{"compound": "non-crystalline SiO₂ with 4.1 surface OH groups per square nanometer", "system": "MoOCl4 adsorbed on a full inhibitor layer of trimethoxy(propyl)silane (bound by Si(nPr)(OMe)3 + H* → SiC5H13O2* + CH4O; 2.8 per nm²), less one molecule per cell,, 1.45 nm² slab cell, gas phase at 10 Pa", "method": "transition-state theory on HSE06-D3(BJ)//r2SCAN+rVV10", "remark": "not checked against measurements; one patch of a glass that a learned potential made; the slab has a lower form; with estimated vibrations", "log10(θ) at adsorption-desorption equilibrium for the intact molecule, 400 °C, reactions ignored": -5.4}